Calculated properties

[transition-state theory on RPBE//r2SCAN+rVV10] bare Si(001)-(2×1) surface, biaxial strain +1.5%, reaction Ge2H6(g) → GeH3* + GeH3* (dissociative adsorption; the two halves go to facing atoms of two dimer rows) at whichever two nearby dimer atoms give the lowest path (bare Si and bare Si), lateral cell area of 2.44 nm² (remark: r2SCAN+rVV10 missed its lab check on barriers; a barrierless path may exist; a spin crossing wasn't calculated; the path was followed in a higher electronic state): log₁₀ of the rate of crossing the barrier from the gas, per free site, in s⁻¹, at p = 1 Torr and T = 400 °C = -4.1, log₁₀ of the rate of crossing the barrier from the gas, per free site, in s⁻¹, at p = 1 Torr and T = 600 °C = -2.6, log₁₀ of the rate of crossing the barrier from the gas, per free site, in s⁻¹, at p = 1 Torr and T = 800 °C = -1.6, log₁₀ of the rate of crossing the barrier from the gas, per free site, in s⁻¹, at p = 1 Torr and T = 1000 °C = -0.9